First-principles data

Q: What does HSE06 give for W_Si in 4H-silicon carbide (4H polytype, charge +1, spin 1/2, on the quasi-cubic site of Si, about Cs symmetry, nucleus: Si with 4 C at 1.87 to 1.88 Å, 3.14 Å from the atom with the most spin, mean of 2 alike) (remark: the isotropic part lacks core polarization)?
A: The A_iso(²⁹Si) is -55.4 MHz and the anisotropic ²⁹Si hyperfine constant b (A∥ = a + 2b) is -3.86 MHz.